First-principles data

- Mg5Ga4 (No. 12): r2SCAN average Bader charge of Mg 1.50 e, average Bader charge of Ga -1.87 e
- BaCaMgSbAs (No. 36): r2SCAN+rVV10 average Bader charge of Ba 1.33 e, average Bader charge of Ca 1.39 e, average Bader charge of Mg 1.53 e, average Bader charge of Sb -2.10 e, average Bader charge of As -2.15 e
- TlNiP3O9 (No. 146): r2SCAN+U average Bader charge of Tl 0.88 e, average Bader charge of Ni 1.47 e, average Bader charge of P 3.86 e, average Bader charge of O -1.55 e
- FrLiCdS2 (No. 119): r2SCAN+rVV10 average Bader charge of Fr 0.82 e, average Bader charge of Li 0.88 e, average Bader charge of Cd 0.79 e, average Bader charge of S -1.25 e
- MoFePt6 (P4/mmm): r2SCAN average Bader charge of Mo 1.27 e, average Bader charge of Fe 0.99 e, average Bader charge of Pt -0.38 e
- TiNb3N4 (No. 221): r2SCAN average Bader charge of Ti 1.73 e, average Bader charge of Nb 1.89 e, average Bader charge of N -1.85 e
- La4Pd2Cu5 (No. 10): r2SCAN average Bader charge of La 1.41 e, average Bader charge of Pd -1.05 e, average Bader charge of Cu -0.71 e
- La4CoAg (No. 11): r2SCAN average Bader charge of La 0.78 e, average Bader charge of Co -1.70 e, average Bader charge of Ag -1.42 e
- RaYAgS3 (No. 12): r2SCAN+rVV10 average Bader charge of Ag 0.37 e, average Bader charge of Ra 1.50 e, average Bader charge of Y 2.04 e, average Bader charge of S -1.31 e
- Ca2Pd2Zn15 (No. 166): r2SCAN average Bader charge of Ca 1.38 e, average Bader charge of Pd -0.62 e, average Bader charge of Zn -0.10 e
- Cr2MnAl (No. 71): r2SCAN average Bader charge of Cr 0.00 e, average Bader charge of Mn -0.35 e, average Bader charge of Al 0.34 e
- murdochite-type Mg6MnO8: r2SCAN+U average Bader charge of Mg 1.75 e, average Bader charge of Mn 1.95 e, average Bader charge of O -1.55 e
- C5H14N2O7Se2V (No. 4): r2SCAN+rVV10 average Bader charge of N -1.16 e, average Bader charge of H 0.20 e, average Bader charge of V 2.09 e, average Bader charge of C 0.23 e, average Bader charge of O -1.12 e, average Bader charge of Se 2.06 e
- Mg2Rh3In2 (R-3m): r2SCAN average Bader charge of Mg 1.53 e, average Bader charge of Rh -1.31 e, average Bader charge of In 0.43 e
- Zn5GaAl2 (No. 55): r2SCAN average Bader charge of Zn -0.21 e, average Bader charge of Ga -0.44 e, average Bader charge of Al 0.75 e
- KPb2Cl5 (No. 14): r2SCAN+rVV10 average Bader charge of K 0.87 e, average Bader charge of Pb 1.35 e, average Bader charge of Cl -0.71 e